Simulation summary

- HgZnSSe in R3m: r2SCAN meta-GGA lattice constant a 4.054 Å, c-axis length 20.46 Å, mass per unit volume 6.452 g/cm^3, average nearest-neighbor distance ⟨dNN⟩ 2.455 Å, minimum interatomic distance 2.430 Å
- cubic Co3O4: GGA-PBEsol lattice constant a 7.975 Å [measured: a = 8.11 Å (spinel)]
- tetragonal Ba2MgAu3Ge4 in P-4m2, tetragonal, Si_{Ge} (site 1 of 3), sublattice concentration 1/16: r2SCAN meta-GGA lattice constant a 4.569 Å, c-axis length 11.01 Å, mean dopant–neighbour distance over the 4 closest atoms 2.561 Å, ΔV/V (per-atom volumes) -0.314 %
- monoclinic TaSnS4 in P21/m, monoclinic, Sb_{Ta}, sublattice concentration 1/4: r2SCAN+D3(BJ) lattice constant a 5.835 Å, b-axis length 3.605 Å, c-axis length 12.64 Å, mean dopant–neighbour distance over the 6 closest atoms 2.623 Å, ΔV/V (per-atom volumes) 3.884 %
- Co4NiSi10 in I4/mmm: GGA-PBEsol lattice constant a 3.762 Å, c-axis length 26.60 Å
- trigonal ZnCo5Al3Si6 in P31m, trigonal, two solute atoms far from each other: r2SCAN meta-GGA lattice constant a 6.895 Å, c-axis length 9.154 Å, d_min(Zn–Zn) 4.577 Å
- orthorhombic Hf3ZrCo2 in Pmc21, orthorhombic: GGA-PBEsol lattice constant a 4.331 Å, b-axis length 7.755 Å, c-axis length 6.299 Å, mass per unit volume 11.69 g/cm^3, average nearest-neighbor distance ⟨dNN⟩ 2.502 Å, minimum interatomic distance 2.488 Å
- NiAl3 in Pnma, Ga substituting for Ni, 1 in 8: r2SCAN meta-GGA lattice constant a 6.530 Å, b-axis length 7.431 Å, c-axis length 4.836 Å, mean dopant–neighbour distance over the 9 closest atoms 2.622 Å, ΔV/V (per-atom volumes) 2.447 %
- thortveitite-type Y2Si2O7, W_{Y}, sublattice concentration 1/6: HSE06 hybrid DFT lattice constant a 6.819 Å, b-axis length 8.906 Å, c-axis length 4.710 Å, mean dopant–neighbour distance over the 6 closest atoms 2.142 Å, ΔV/V (per-atom volumes) -2.134 %
- tetragonal MoIrCo3Ni3 in P-4m2, tetragonal, Pt_{Ni} (next to 4 Co, 4 Ir and 4 Ni), sublattice concentration 1/12: GGA-PBEsol lattice constant a 3.585 Å, c-axis length 7.152 Å, mean dopant–neighbour distance over the 12 closest atoms 2.583 Å, ΔV/V (per-atom volumes) 1.484 %
- hexagonal Mg3Ru2Ga3 in P-62m, hexagonal, Pt_{Ru}, sublattice concentration 1/6: r2SCAN meta-GGA lattice constant a 7.114 Å, c-axis length 2.994 Å, mean dopant–neighbour distance over the 11 closest atoms 2.742 Å, ΔV/V (per-atom volumes) 0.478 %
- monoclinic BaNiSi2 in P21/m, monoclinic: GGA-PBEsol lattice constant a 4.470 Å, b-axis length 4.083 Å, c-axis length 8.883 Å, mass per unit volume 5.337 g/cm^3, average nearest-neighbor distance ⟨dNN⟩ 2.576 Å, average distance between Si and its 3 nearest neighbours 2.431 Å
- CaY2ZrP4 in P2/m: r2SCAN meta-GGA lattice constant a 6.816 Å, b-axis length 3.954 Å, c-axis length 6.896 Å
- hexagonal Sr2PdCuAs2 in P-6m2, hexagonal, Ba_{Sr}, sublattice concentration 1/8: r2SCAN meta-GGA lattice constant a 4.273 Å, c-axis length 8.895 Å, mean dopant–neighbour distance over the 12 closest atoms 3.357 Å, ΔV/V (per-atom volumes) 1.513 %
- orthorhombic Ti5Pt3 in Cmmm, orthorhombic, Co_{Pt} (next to 4 Pt and 8 Ti), sublattice concentration 1/12: r2SCAN meta-GGA lattice constant a 7.809 Å, b-axis length 8.242 Å, c-axis length 3.890 Å, mean dopant–neighbour distance over the 12 closest atoms 2.742 Å, ΔV/V (per-atom volumes) -0.767 %
- rhombohedral LiLa2FeO6 in R-3, rhombohedral, Ta_{La}, sublattice concentration 1/8: r2SCAN meta-GGA (remark: not the ground state) lattice constant a 5.464 Å, c-axis length 13.18 Å, mean dopant–neighbour distance over the 9 closest atoms 2.361 Å, ΔV/V (per-atom volumes) 1.320 %